- CrZrTiO6 (P42nm, No. 102): r2SCAN+U magnetisation 0.24 T
- AgBi2SbS6 (R3, No. 146): r2SCAN+rVV10 electron mass (in the ab plane) 1.9 m_e, electron mass (along c) 2.6 m_e
- KBaLaBr6 (P-31c, No. 163): r2SCAN+rVV10 shifted to the HSE06 gap refractive index at 589 nm (across c) 1.74, refractive index at 589 nm (along c) 1.72
- InTiPSe5 (C2/m): r2SCAN+rVV10 shifted to the HSE06 gap theoretical onset above band gap 0.43 eV, onset of direct absorption at 10 per μm 1.69 eV, direct absorption at 589 nm 15 per μm, efficiency of an ideal solar cell 0.5 μm thick by direct absorption 17.1 %
- Ir4Sn3Si (Pm, No. 6): r2SCAN plasma frequency 5.16 eV, rms Fermi velocity 7.09 ×10⁵ m/s, resistivity times mean free path 13.9 ×10⁻¹⁶ Ω m², lowest plasma frequency 3.62 eV, highest plasma frequency 6.03 eV, resistivity times mean free path along best axis 10.4 ×10⁻¹⁶ Ω m²
- Na4B2O5 (C2/c, No. 15): r2SCAN electron density of states mass 0.53 m_e, effective density of conduction states at 300 K 9.8e+18 per cm³, distance to the next conduction band 2.49 eV, hole mass 15 m_e, hole density of states mass 24 m_e, effective density of valence states at 300 K 2.9e+21 per cm³
- Ba8Sr2Zn (Immm, No. 71): r2SCAN elastic constant (C44) 2.1 GPa, elastic constant (C55) 8.1 GPa, elastic constant (C66) 3.2 GPa
- Ag4Te3 (Fd-3m, No. 227): r2SCAN+rVV10 formation energy 0.06 eV/atom